First-principles data

crystal & space group & functional & remark & result & observed \\
\hline
monoclinic Ga1 O3 Tl1 & C2/m & r2SCAN+rVV10 & - & magnetic moment 0.00 Bohr magnetons per atom & - \\
In0.4375Ga0.5625As/In0.375Al0.625P grown on GaAs(001) & - & HSE06+SOC & - & ΔE_c (second layer relative to the first layer) 0.398 eV; ΔE_v (first layer relative to the second layer) 0.958 eV; calculated band gap of the first layer 0.784 eV; calculated band gap of the second layer 2.14 eV & - \\
interface between Cr(110) and Ta-terminated Ta2AlC(0001) & - & r2SCAN+rVV10 & - & work of separation 4.64 J m-2; work of adhesion W_ad (at most 2γ_metal) 4.64 J m-2; interfacial separation 2.39 Å & - \\
Bi(0001)–single-layer ZrS2 interface & - & r2SCAN+rVV10 with HSE06 band edges & this method failed a lab check: a barrier's change between two contacts, against spectra & barrier height Φ_Bn 0.247 eV; barrier height Φ_Bp 1.74 eV & - \\
Fm-3m Au(110) on R3m Ga3PO7(11-20) & - & r2SCAN+rVV10 with HSE06 band edges & this method failed a lab check: a barrier's change between two metals on one substrate & barrier height Φ_Bn 2.60 eV; barrier height Φ_Bp 2.87 eV & - \\
TiN(100) contact on monoclinic Ga2O3(100) & - & r2SCAN+rVV10 with HSE06 band edges & this method failed a lab check: a barrier's change between two metals on one substrate & barrier height Φ_Bn -0.0758 eV; barrier height Φ_Bp 4.24 eV & TiN on Ga2O3 (β): Schottky barrier for electrons 0.98 eV (single crystal, (-201) face, Richardson plot) \\
Au(111) contact on BAs(111)B, fit 2 & - & r2SCAN+rVV10 with HSE06 band edges & this method failed a lab check: a barrier's change between two metals on one substrate & barrier height Φ_Bn 1.54 eV; barrier height Φ_Bp 0.217 eV & - \\
bilayer Nb2Te6I & - & r2SCAN+rVV10 & this method failed a lab check: work of separation & work of separation 0.309 J m-2 & - \\
Ca on amorphous HfSiO4 & - & DFT-r2SCAN & a learned potential made the glass; this method failed a lab check: effective work function on HfO₂ & effective work function (EWF) 3.63 eV & - \\
Mo2C(101) contact on tetragonal ZrO2(101) & - & r2SCAN+rVV10 with HSE06 band edges & this method failed a lab check: a barrier's change between two metals on one substrate & barrier height Φ_Bn 1.91 eV; barrier height Φ_Bp 3.78 eV & - \\
In0.5Al0.1875Ga0.3125As/In0.125Ga0.875As0.125Sb0.875 grown on InP(001) & - & HSE06+SOC & - & ΔE_c (second layer relative to the first layer) 0.500 eV; ΔE_v (first layer relative to the second layer) -0.913 eV; calculated band gap of the first layer 0.931 eV; calculated band gap of the second layer 0.517 eV & - \\
Fm-3m Co(110) on P21/m V2O5(001) & - & r2SCAN+rVV10 with HSE06 band edges & this method failed a lab check: a barrier's change between two metals on one substrate & barrier height Φ_Bn 0.359 eV; barrier height Φ_Bp 2.47 eV & - \\
LaZn(100)/CdGeAs2(100) junction & - & r2SCAN+rVV10 & this method failed a lab check: work of separation & work of separation 2.96 J m-2 & - \\
Lu2WO6(001)/Ca2Nb2O7(110) junction & - & r2SCAN+rVV10 & - & work of separation 1.43 J m-2; minimum interfacial distance 1.85 Å; interface dipole potential 0.331 eV & - \\
rhombohedral C3 Hf2 N1 Ti2 & R3m & DFT-r2SCAN & - & ρ 9.35 g cm⁻³; decomposition energy ΔE_d (compound minus competing phases) 55 meV atom⁻¹; cohesive energy E_c 7.47 eV atom⁻¹; D(E_F) 0.15 per eV per atom & - \\
MgO2H2(0001)/Si(100) stack & - & r2SCAN+rVV10 with HSE06 band edges & - & ΔE_v (film relative to the substrate) -1.01 eV; ΔE_c (film relative to the substrate) 4.41 eV & - \\
CuS2(110) contact on SnO2(100) & - & r2SCAN+rVV10 with HSE06 band edges & this method failed a lab check: a barrier's change between two metals on one substrate & barrier height Φ_Bn -0.127 eV; barrier height Φ_Bp 2.98 eV & - \\
Cr(110)–single-layer PtSe2 interface & - & r2SCAN+rVV10 with HSE06 band edges & the sheet didn't stay whole; this method failed a lab check: a barrier's change between two contacts, against spectra & barrier height Φ_Bn 1.27 eV; barrier height Φ_Bp 0.473 eV & - \\
TiSi(210) contact on cubic C(100), fit 2 & - & r2SCAN+rVV10 with HSE06 band edges & this method failed a lab check: a barrier's change between two metals on one substrate & barrier height Φ_Bn 4.31 eV; barrier height Φ_Bp 0.993 eV & - \\
Ag2O3(010)/BaSnO3(110) stack & - & r2SCAN+rVV10 with HSE06 band edges & - & ΔE_v (film relative to the substrate) 0.422 eV; ΔE_c (film relative to the substrate) -0.462 eV & - \\
BaSnO3(100)/cubic SrZrO3(100) junction & - & r2SCAN+rVV10 & - & work of separation 3.18 J m-2; minimum interfacial distance 2.00 Å; interface dipole potential 0.954 eV & - \\
Fd-3m ZnGa2O4(111) on Pnma SrCO3(001) & - & r2SCAN+rVV10 with HSE06 band edges & - & ΔE_v (film relative to the substrate) 0.988 eV; ΔE_c (film relative to the substrate) -0.995 eV & - \\
NaF(100)/Na2HgO2(001) stack, fit 2 & - & r2SCAN+rVV10 with HSE06 band edges & - & ΔE_v (film relative to the substrate) -2.97 eV; ΔE_c (film relative to the substrate) 3.08 eV & - \\
Pt(111)/Cr2AlC(0001) junction & - & r2SCAN+rVV10 & - & work of separation 6.13 J m-2; minimum interfacial distance 2.56 Å; ΔΦ (film relative to the substrate) 1.29 eV & - \\